Crystal	Space group	Case	Method	min. optical phonon freq. at Γ (imag. as negative) [cm^-1]
TiSTe	P-3m1	-3% biaxial strain in the (0001) plane	rVV10	31.99